Computed values

compound; symmetry; theory; modulus of rigidity [GPa]; elastic modulus [GPa]
Nb4CoSi; P4/mcc, tetragonal; r2SCAN; 109; 276
Fe5Al6; I4/mmm, tetragonal; r2SCAN; 100; 236
Si2BP; I-42d, tetragonal; r2SCAN; 106; 247
quadruple perovskite CaCu3Ru4O12; -; r2SCAN; 98; 259
LiSrAsO4; P6_1, hexagonal; r2SCAN; 38; 96
BiInTe; R-3m, rhombohedral; r²SCAN+rVV10; 14; 35
zinc blende BeSe; -; r2SCAN; 57; 138
Sr3P14; P2_1/c, monoclinic; r2SCAN; 15; 37
Mn2ZrF8·6H2O; C2/c; r²SCAN+U+rVV10; 17; 46
Cr2Re; Fd-3m, cubic; r2SCAN; 118; 316
V3AlC2; P63/mmc; r2SCAN; 163; 388
Li6Sn2O7; P-1; r2SCAN; 58; 144